Computed values

We ran ωB97M-V/SMD//B3LYP-D4 on the wet-etch step in which aqueous H₃O⁺ hydrolyzes the Si-C bond of a SiF₃-CH₂SiH₃ cluster representing SiC or SiCO (3 additional explicit water molecules, 1 M etchant, associative pathway, not the lowest path found) (remark: this method missed its lab check; probably too high, as the hydronium must stay beside the bond) and found that its Gibbs free energy barrier at 25 °C (largest rise from the reactants or any preceding minimum) is 186.2 kJ mol⁻¹. When aqueous [SbOF2(OH)3]²⁻ (octahedral, singlet) is calculated with B3LYP-D4/C-PCM with 12 explicit outer waters, the average Sb–F bond length is 2.031 Å, the average antimony–oxo bond length is 1.922 Å, the average Sb–O(hydroxide) bond length is 2.004 Å, the number of solute–H···OH₂ hydrogen bonds to the outer waters is 3 and the nHB accepted from outer-shell waters is 8. When the point defect Cr_Ga in hexagonal GaN (total magnetic moment 3 μB for q = 0 and 4 μB for q = -1) is calculated with HISS (remark: such barriers missed their lab check, and real ones can be far lower), the classical barrier for electron capture at charge state 0 (configuration-coordinate diagram) is 0.00 eV, the Marcus barrier height for electron trapping at the defect with charge 0 is 0.00 eV and the activation barrier for capture of a hole at charge -1, Marcus model is 1.67 eV. When the gas-phase reaction [Zn(NiPr2)2]2 → 2 Zn(NiPr2)2 is calculated with a collision-limit estimate on ωB97M-V//PBE0-D3(BJ) (remark: not checked against measurements), the log10(k∞,max/s⁻¹) at 200 °C is 11.9. We ran r²SCAN+rVV10 on the band of the symmetric Zn-F stretch of F bonded to three Zn (mixed with the motion of the slab's own bonds; 6 modes per cell) on fluorinated wurtzite ZnO(0001), with 5.6 bridging F per nm² (lateral cell size 1.1 nm²) (remark: such values missed their lab check in r2SCAN+rVV10; the slab has an unscreened polarization field; less sure, as it couples to atoms that were held) and found that its min. harmonic freq. in the band is 332 cm-1 and its harmonic wavenumber of the highest mode in the band is 365 cm-1. When a surface Co atom (bonded to 9 Co, and to C of the adsorbate; 0.1 Å above the adsorbate-free surface's top heavy atom; one of 2 alike) beside intact adsorbed aniline on pristine cobalt (0001) substrate (1.19 nm⁻² coverage) is calculated with PBEsol ΔSCF on r²SCAN+rVV10 geometries (remark: its lab check passed, but had no case like this; about the mean of a spin-split line), the EB(Co 2p3/2) − EB(substrate Co 2p3/2) is -0.14 eV. We ran r²SCAN + transition-state theory with r²SCAN vibrations on Y–vacancy pair on the Al sublattice in Al₂Y (space group Fd3̄m) (remark: this method missed its lab check on diffusion in compounds) and found that its log10(D_defect / cm² s⁻¹) at 300 °C is -16.7. We ran HSE06 on interstitial H in monoclinic ZrO2 (space group P21/c) (in its lowest form at each charge) (remark: not checked against measurements) and found that its trace of the relaxation volume tensor for q = -1, EF at the VBM is 2.8 Å^3, its defect relaxation volume in charge state -1 at EF = E_CBM is 3.3 Å^3, its sensitivity of the defect formation energy to biaxial tensile strain in the (001) plane, charge state -1, electron chemical potential at the VBM is -101 meV/% and its ∂E_form/∂ε for [100] uniaxial loading with free lateral relaxation, tensile strain positive, charge -1, Fermi energy at the VBM is -78 meV/%. When the transition state in the aqueous cleavage of the Si-O bond of Si(CH3)2-O in the ring Si(CH3)2O(SiH2O)2 (a cluster model of a low-k organosilicate) by water (3 further explicit waters, in pure water, direct path with no adduct; at this point: Si-O forms, Si-O breaks and 4 H transfers) is calculated with ωB97M-V/SMD//B3LYP-D4, the WBI(Si–O_leaving) is 0.10, the IAO-derived charge of the silicon center is 1.69 e, the IAO charge on the leaving O is -1.10 e and the WBI of the forming Si–O bond is 0.50. When the reaction [C4H9O3P]H* + Hf(NEtMe)4 → [C4H9O3P]Hf(NEtMe)3* + HNEtMe (Hf(NEtMe)4 = tetrakis(ethylmethylamido)hafnium) at a full inhibitor layer of butylphosphonic acid (bound by BuPO3H2 + OH* → PC4H10O3* + H2O; 3.4 per nm²) on amorphous SiO₂ with 4.1 OH per 100 Å² of surface (in-plane cell area 1.45 nm², pressure of the gas 10 Pa) is calculated with transition-state theory on optB88-vdW//r²SCAN+rVV10 (remark: not checked against measurements; a chelated product may be lower; from a constrained structure, not a true saddle; one patch of a glass that a learned potential made; the slab has a lower form; the top may be a constrained point on the way into the layer; with estimated vibrations), the log10(r_net / s⁻¹) per site at 150 °C, competing reactions neglected is -1.6, the log10(r_net / s⁻¹) per site at 250 °C, competing reactions neglected is -2.7 and the log10(r_net / s⁻¹) per site at 350 °C, competing reactions neglected is -3.5. We ran r²SCAN on a Ga atom (bonded to 4 O; 3.55 Å from the defect) at an O vacancy (charge +2; the missing O was bonded to 1 In and 2 Ga; nearest metals Ga at 1.7 Å, Ga at 2.1 Å, In at 2.8 Å, Zn at 3.0 Å and Ga at 3.4 Å) in a-In–Ga–Zn–O with cation ratio In:Ga:Zn = 1:4:1 (remark: not checked against measurements; a learned potential made the glass; without the cell's charged background, about 0.2 eV higher per unit of positive charge; with the core hole its sign may differ) and found that its initial-state chemical shift of the Ga 1s binding energy from its mean in the defect-free film is 0.10 eV and its initial-state Ga 1s core-level binding energy shift relative to the same atom in the defect-free structure is -0.27 eV. We ran HSE06 ΔSCF on r²SCAN+rVV10 geometries on an O atom (in C3H9HfNO; bonded to H and Hf, and to Hf of the surface) of the adsorbed product of the step (O)2Hf(NEtMe)2* + H2O → (O)2Hf(NEtMe)(OH)* + HNEtMe (earlier: Hf(NEtMe)4 binds at O-H and loses NEtMe as HNEtMe, then the grafted group loses NEtMe as HNEtMe to another O-H) on hydroxylated m-HfO₂(1̄11) with terminal and bridging OH coverages of 2.3 and 2.3 nm⁻² (0.76 nm⁻² coverage) (remark: its lab check passed, but had no case like this; the product may have lower forms) and found that its BE(O 1s) relative to E_vac of the surface prior to adsorption (single-line experimental calibration) is 536.64 eV and its EB(O 1s) − EB(substrate O 1s) is 1.45 eV. When the 180° domain wall on (010) in polar orthorhombic (Pca21) Hf₀.₅Zr₀.₅O₂ (with the tetragonal pattern kept and the polar layers in register, cations ordered in planes that alternate along c) is calculated with HSE06 on r²SCAN+rVV10 geometries (remark: not checked against measurements), the areal energy density of the domain wall is 321.3 mJ/m² and the barrier per unit wall area for the whole wall to advance one step, oxygen through the cation plane is 528.7 mJ/m². We ran B2GP-PLYP-D3(BJ)//ωB97X-D3(BJ) on the reaction As(OH)₂(g) + e⁻ → As(OH)(g) + OH⁺(g) + 2e⁻ (remark: not checked against measurements) and found that its thermochemical threshold at 0 K is 16.43 eV. When Sc on C's site in C (space group Fd-3m) (charge -1, no free-carrier scattering, 1e20 defects/cm³) is calculated with PBEsol (partly with r²SCAN force constants) + T-matrix and Boltzmann transport (remark: the same calculation in r2SCAN missed its lab check on dopants that give free carriers; from a small supercell, whose images affect the defect strongly), the average rate of phonon scattering by defects at 4 THz from bond-stiffness changes alone is 7.8 ns⁻¹, the average rate of phonon scattering by defects at 6 THz from bond-stiffness changes alone is 360 ns⁻¹, the average rate of phonon scattering by defects at 8 THz from bond-stiffness changes alone is 250 ns⁻¹, the average rate of phonon scattering by defects at 12 THz from bond-stiffness changes alone is 92 ns⁻¹, the average rate of phonon scattering by defects at 16 THz from bond-stiffness changes alone is 190 ns⁻¹ and the average rate of phonon scattering by defects at 24 THz from bond-stiffness changes alone is 120 ns⁻¹. We ran ωB97M-V/SMD//B3LYP-D4 with no outer waters on the aqueous conversion of [Bi(C2H3N3)(OH)(H2O)4]²⁺ (pentagonal pyramidal, singlet, ligand bound by 1 ring N, protonated at ring N) to [Bi(C2H3N3)(OH)(H2O)5]²⁺ (pentagonal bipyramidal, singlet, ligand bound by 1 ring N, protonated at ring N) (balanced by liquid water; ligand, in any protonation state: 1,2,4-triazole) (remark: not checked against measurements) and found that its standard Gibbs energy change at 25 °C is 19.3 kJ mol⁻¹.